Computed values

ordered PdGe₀.₂₅Si₀.₇₅ (#6) | r2SCAN | volume 15.1 Å³ per atom
intermetallic La₂Pt₄Al₅ (#69) | r2SCAN | field gradient Vzz (La) 16.1 ×10²¹ V/m² | field gradient's asymmetry (La) 0.40 | quadrupole coupling size (La) 80.1 MHz | highest NQR line (La) 16.9 MHz